Compound	System	Theory	Remark	Zr 3d5/2 BE (vs. E$_{vac}$ of the adsorbate-free surface, one-point calibration to experiment) [eV]
hydroxylated m-ZrO$_{2}$(-111) at a bridging OH coverage of 4.5 nm⁻²	Zr atom (in C3H9NOZr; bonded to N and O, and to 3 O of the surface) of the adsorbed product of the step (O)2Zr(NEtMe)2* + H2O → (O)2Zr(NEtMe)(OH)* + HNEtMe (earlier: Zr(NEtMe)4 binds at O-H and loses NEtMe as HNEtMe, then the grafted group loses NEtMe as HNEtMe to another O-H), adsorbed at an areal density of 0.75/nm²	r2SCAN ΔSCF on r2SCAN+rVV10 geometries	its lab check passed, but had no case like this; its calibration, in a metal, may not carry over; the product may have lower forms; less sure for a transition metal in a compound	185.40